Q: What does r2SCAN+rVV10 shifted to the HSE06 gap give for RbLi2AcBr6 (R-3)?
A: The direct absorption onset at α = 1 μm⁻¹ is 5.81 eV, the calculated absorption onset energy minus bandgap is 0.02 eV, the direct absorption onset at α = 10 μm⁻¹ is 6.21 eV, the α_dir(589 nm) is 0.00 per μm and the ideal solar cell efficiency η (thickness L = 0.5 μm, direct absorption) is 0.0 %.

Task: estimate the r2SCAN result for triclinic BaSrAmSbO6 (P-1, No. 2).
Answer: magnitude of ms(Am) with SOC 5.15 μB and total spin moment (SOC included) 5.83 μB per formula unit